First-principles data

crystal; symmetry; theory; density of electronic states g(E) within roughly 0.2 eV on either side of the Fermi level [states/eV per atom]; average vF [10⁵ m/s]; spin polarization ratio near the Fermi energy [%]; largest single-site spin moment (m_max) [μB]
MoFe3; Pm-3m; MS-B86bl; 0.663; 4.061; -30.97; 0.830